Calculated properties

formula & symmetry & theory & result \\
\hline
monoclinic Co$_{2}$F$_{6}$·3H$_{2}$O & Cm & r²SCAN+rVV10 & theoretical density 3.17 g/cc; decomposition energy (negative if stable) 10 meV per atom; energy of cohesion 3.84 eV per atom \\
TbMnWO6 & Pna21 & r²SCAN+U & theoretical density 7.83 g/cc; decomposition energy (negative if stable) 2 meV per atom \\
Mn2Ge3O8 & P4332 & r²SCAN+U+rVV10 & theoretical density 5.18 g/cc; decomposition energy (negative if stable) 30 meV per atom \\
orthorhombic Ca$_{13}$Pt$_{2}$Cd$_{2}$ & Immm & DFT-r2SCAN & theoretical density 3.29 g/cc; energy of cohesion 2.74 eV per atom; electronic DOS g(E$_{F}$) 0.74 per eV per atom \\